* reaction Ni(CH2CHCH2)(Cp)* → Ni(CH2CHCH)(Cp)* + H* on Al/Ni-terminated NiAl(110) precovered with 5.3 CH3 per nm², 0.94 nm² surface supercell: harmonic transition-state theory on rev-vdW-DF2 (remark: this method missed its lab check on clean surfaces' barriers; may be too fast, as any rise to the separated fragments isn't counted) log10 of the forward rate constant in s⁻¹ at 200 °C 2.0, log10 of the forward rate constant in s⁻¹ at 300 °C 3.9, log10 of the forward rate constant in s⁻¹ at 400 °C 5.2, log10 γ (reaction probability per gas-phase collision with the surface, no blocking by the layer, 300 °C) -7.7
* CH$_3$CH(CH$_3$)NC(CH)NCH(CH$_3$)CH$_3$ adsorbed on the Co/Si-terminated CoSi$_2$(110) surface: r2SCAN+rVV10//rev-vdW-DF2 (remark: the same calculation in rev-vdW-DF2 missed its lab check) E$_f$ [CH$_4$(g)/NH$_3$(g)/H$_2$(g) reference] 6.51 eV
* aqueous conversion of [Bi(C4H3O6)(H2O)3] (roughly octahedral, singlet, ligand bound by 1 alcohol O and 2 carboxyl O, protonated at alcohol O) to [Bi(C4H3O6)(H2O)4] (capped trigonal prismatic, singlet, ligand bound by 1 alcohol O and 2 carboxyl O, protonated at alcohol O), balanced by liquid water; ligand, in any protonation state: L-tartrate: LC-ωPBE-D3(BJ)/SMD//B3LYP-D4 with no outer waters (remark: not checked against measurements) standard ΔG at 25 °C 10.2 kJ mol⁻¹
* AlIr (Pm$\bar{3}$m), Br at a vacancy trap on the Al sublattice, Br neighbouring 8 Ir and 6 Al, vacancy creation included, Br from HBr precursor giving off H$_2$, Al removed to its elemental phase: RPBE on rescaled r2SCAN geometries (remark: not checked against measurements; the real crystal is probably full of vacancies, unlike this ideal one) heat of solution without zero-point correction 6.86 eV, energy of dissolution (r2SCAN ZPVE included) 6.86 eV
* Si dangling bond (backed by two O and one Si) with added NH2 near the interface of SiO2 on Si0.75Ge0.25(110) strained to Si, in the amorphous SiO$_2$, 1.4 Å away from interface 1: DFT (r2SCAN) (remark: one site in one model; shallow levels aren't counted; a lower structure may be missing) stable charge state across the Si$_{0.75}$Ge$_{0.25}$ band gap 0.00 e
* cobalt aluminide (CoAl) (Pm$\bar{3}$m), shear plane (112), shear direction [$\bar{1}$$\bar{1}$1], remaining stresses zero: RPBE true (Cauchy) shear stress when sheared by 42% 10.9 GPa, true (Cauchy) shear stress when sheared by 45.5% 10.5 GPa
* OH-terminated α-cristobalite SiO$_2$(101) with 4.9 single Si-OH groups per nm², band of the Hf-Cl stretch of Cl bonded to Hf (2 modes per cell) at the reacting site after the step O-HfCl3* + MeNH2 → O-HfCl2(NHMe)* + HCl (earlier: HfCl4 binds at O-H and loses Cl as HCl), 1.6 nm² supercell: DFT (PBEsol) (remark: not checked against measurements; another conformer than in r2SCAN+rVV10; the product may have lower forms; less sure, as it couples to atoms that were held) per-cell infrared absorption intensity for light polarized normal to the surface 30 km/mol
* w-Al$_{0.75}$Sc$_{0.25}$N:(Ca,O) with Ca substituting 4.17% of cations and O substituting 4.17% of anions, zero stress, one Al$_{34}$Sc$_{12}$Ca$_2$N$_{46}$O$_2$ SQS supercell, best unconstrained minimum-energy path found for switching 48 f.u.: HSE06 on r2SCAN+rVV10 geometries (remark: not checked against measurements) activation barrier for ferroelectric switching 66.7 meV per formula unit
* ScF3(100) at its sixfold site, ligand transfer F* + TiCl4 → Cl* + TiFCl3, which hands Cl to a top Sc atom (originally bonded to 6 F), 1.62 nm² cell: RPBE//r2SCAN+rVV10 (remark: not checked against measurements) adsorption energy of the unreacted molecule (negative = exothermic) 0.05 eV, ΔE$_{rxn}$ (separated reactants → separated products) 0.08 eV, reaction energy with products still adsorbed, relative to the separated reactants 0.30 eV, product desorption energy -0.22 eV
* the second intermediate in the aqueous oxidation of the Si-H bond of SiH2(OH)-H by peracetic acid, 3 further explicit waters, etchant at 1 mol/L, multistep oxidation; at this point: adduct: B3LYP-D4/C-PCM distance between the central Si and the leaving H 1.477 Å
* a-GaZnO (Ga:Zn = 5:1), O atom (bonded to 3 Ga and 1 Zn; 3.45 Å from the defect) at interstitial H (charge +1; as a hydroxyl; nearest metals Ga at 2.4 Å, Zn at 2.5 Å, Zn at 2.5 Å, Ga at 2.6 Å and Ga at 2.8 Å): HSE06 on r2SCAN geometries (remark: such values missed their lab check; a learned potential made the glass) C_Q (e²qQ/h) of ¹⁷O -2.97 MHz
* indium at the coincidence-lattice interface of rhodium (111) with the titanium-terminated (111) face of TiN, substituting at the Rh site of greatest compression, areal density one solute per 1.00 nm², 16:13 cell matching, rotation angle 13.9°, TiN in-plane strains of -0.4% and -0.4%: DFT (r2SCAN) (remark: not checked against measurements; an idealized interface, with no sites tried inside the TiN) E$_{seg}$ relative to a substitutional site in bulk Rh (negative if bound) 0.05 eV
* a-InGaO (In:Ga = 1:2), Ga atom (with a share of the trapped electrons; neighbours O at 1.87, 1.89 and 1.91 Å; nearest metal Ga at 2.53 Å; 2.46 Å from the defect) at interstitial H (charge -1; as a hydroxyl; nearest metals Ga at 2.5 Å, Ga at 2.6 Å, In at 2.6 Å, Ga at 2.8 Å and In at 2.8 Å): LAK on r2SCAN geometries (remark: such values missed their lab check; a learned potential made the glass; metals trap two of the electrons, and in HSE06 such forms are almost never as stable as charge +1; includes a lasting rearrangement of the glass) ⁷¹Ga quadrupolar coupling constant C_Q -18.6 MHz, η$_Q$ 0.41
* amorphous InGaZnO$_4$ with a surface OH density of 6.9 nm⁻², band of the Ga-O stretch of OH bonded to Ga (the lower in wavenumber of 2 such; one mode per cell) at the reacting site before the step O-H* + TiCl4 → O-TiCl3* + HCl, 1.2 nm² supercell: rev-vdW-DF2 (remark: one small patch, and a learned potential made the glass) mean bond length ⟨r⟩ of the stretching bonds 1.840 Å
* C on S's site beside C on S's site across the layer in free-standing monolayer 2H-MoS2: rev-vdW-DF2 (remark: such values missed their lab check) trap level E$_t$ − E$_v$ (+/0) -0.26 eV, trap depth E$_c$ − E$_t$ (+/0) 1.99 eV, defect level ε(+1/0) with respect to the vacuum level -6.42 eV, trap level E$_t$ − E$_v$ (0/-) 0.92 eV, trap depth E$_c$ − E$_t$ (0/-) 0.80 eV, defect level ε(0/-1) with respect to the vacuum level -5.24 eV
* platinum dialuminide (PtAl$_2$) (Fm$\bar{3}$m), fluorite-type, (001)[110] shear at a fixed equitriaxial tension of 2 GPa, other stresses relaxed, stresses and strains counted from the hydrostatic state: DFT (r2SCAN) (remark: past the first instability in r2SCAN) strain normal to the shear plane at 14% shear strain -2.1 %, strain normal to the shear plane at 17.5% shear strain -3.4 %, strain normal to the shear plane at 21% shear strain -4.9 %, strain normal to the shear plane at 24.5% shear strain -6.3 %, strain normal to the shear plane at 28% shear strain -7.8 %, strain normal to the shear plane at 31.5% shear strain -9.0 %
* Si–Ge bond cleavage in SiF$_3$-Ge(SiH$_3$)$_3$ (a cluster model of SiGe) by HF$_2$⁻ in aqueous solution, explicit solvation by 3 further H2O, 1 mol dm⁻³ etchant, by an associative mechanism: ωB97M-V/SMD//B3LYP-D4 (remark: this method missed its lab check) G$_{rel}$ of the 1st intermediate (adduct, T = 25 °C, referenced to separated reactants) -18.9 kJ mol⁻¹, relative Gibbs energy of TS2 (Si-F formation and H transfer, 25 °C, separated reactants = 0) -1.2 kJ mol⁻¹, Gibbs free energy change from the separated reactants to the second intermediate, an adduct, at 25 °C -22.0 kJ mol⁻¹, Gibbs free energy change from the isolated reactants to transition state 3 (silicon–germanium bond scission) at 25 °C -7.7 kJ mol⁻¹, Gibbs free energy of intermediate 3 (bond cleaved, new group on the central atom) relative to the separated reactants at 25 °C -27.1 kJ mol⁻¹, Gibbs free energy of the fourth transition state (H transfer) relative to the separated reactants at 25 °C -23.2 kJ mol⁻¹
* aqueous Hf-O scission with H$_3$PO$_4$ as the etching species (Hf(OH)$_3$-OHf(OH)$_3$ cluster for HfO$_2$), 1 further explicit water, [etchant] = 1 M, path with the metal binding the incoming group first: ωB97M-V/SMD//B3LYP-D4 (remark: this method missed its lab check; the metal has fewer neighbors than in many solids, so may react far more easily than its film; the metal may hold too few waters; ωB97M-V's barriers on metals are below measured ones; forms with a further bridge, which can be much lower, were left out) gas-phase electronic energy component of the Gibbs free energy of activation at 25 °C 86.9 kJ mol⁻¹, continuum solvation term of the activation Gibbs energy ΔG‡ at 25 °C -36.5 kJ mol⁻¹, ΔZPE‡ at 25 °C 0.5 kJ mol⁻¹, thermal enthalpy term in the activation free energy at 25 °C -7.3 kJ mol⁻¹, ΔG‡ − ΔH‡ at 25 °C (entropic term, −TΔS‡) 16.1 kJ mol⁻¹
* (100)-oriented Si$_{0.5}$Ge$_{0.5}$ with a 2×1 surface whose dimer atoms each carry one Cl, etch step (*Si)SiCl3 + *Ge-Cl → *Si-*Ge + SiCl4(g), where the two that stay were already bonded before the step (SiCl4 leaving, with a neighbour's Cl; once the site has reacted with 2 Cl2), Si center with initial d(Si–Cl) = 2.05, 2.05, 2.06 Å and d(Si–Si) = 2.46 Å, breaking the 2.46 Å bond, cell area 1.22 nm²: transition-state theory on rev-vdW-DF2//r2SCAN+rVV10 (remark: r2SCAN+rVV10 missed its lab check on barriers; includes the strain of a crowded layer; one random arrangement of the alloy) base-10 logarithm of the rate constant k (s⁻¹) for crossing the activation barrier at 25 °C 3.7, base-10 logarithm of the rate constant k (s⁻¹) for crossing the activation barrier at 250 °C 8.1, base-10 logarithm of the rate constant k (s⁻¹) for crossing the activation barrier at 600 °C 10.4
* protolytic elimination of CH$_4$ from Si(CH$_3$)$_3$(OCH$_3$) + CH$_3$OH to form Si(CH$_3$)$_2$(OCH$_3$)$_2$ in the gas phase: ωB97X-D3(BJ) ΔS‡ (298 K, 1 bar, singlet path, vs. separated reactants) -178.2 J/(mol K), zero-point energy correction to the activation enthalpy from separated reactants (singlet pathway) -1.7 kJ mol⁻¹
* an O vacancy near the interface of amorphous SiO2 on monolayer MoS2, 5.5 Å into the amorphous SiO2 from interface 2, at a site bonded to 2 Si: HSE06+D3(BJ) (remark: one site in one model; one charge is only metastable; not converged with the cell's size; this method missed its lab check; includes rebonding) mass-weighted displacement ΔQ between charge states +2 and 0 9.3 amu^½ Å
* wurtzite aluminum nitride (P6$_3$mc), Sb substitutional on N ($\mathrm{Sb_{N}}$), charge +1, spin 1/2, about C3v symmetry, nucleus: Al with 4 N at 1.85 to 1.95 Å and 1 Al at 2.61 Å, 4.73 Å from the atom with the most spin, mean of 3 alike: r2SCAN on HSE06 geometries (remark: the isotropic part lacks core polarization) isotropic ²⁷Al HFCC 9.40 MHz, ²⁷Al anisotropic hyperfine constant b (A∥ = a + 2b) 1.70 MHz
* tantalum (Ta) (Im$\bar{3}$m), random distribution of Br on the Ta sublattice, defect-to-lattice-site ratio 6.0:100: DFT (PBEsol) electronic density of states at the Fermi energy, N(E$_F$) 1.1 states/(eV atom)
* diamond(111), with one H on each top C atom, after replacing 13.7 H per nm² by F, removal of one surface atom as CF(g), surface unit cell of 0.88 nm²: HSE06//r2SCAN+rVV10 (remark: not checked against measurements; an upper bound) minimum removal energy over the sites sampled, any ligands coming from the surface 9.47 eV